DFT results

orthorhombic LiMg2B4 (Immm)
functional: r²SCAN
atomic volume: 11 Å3/atom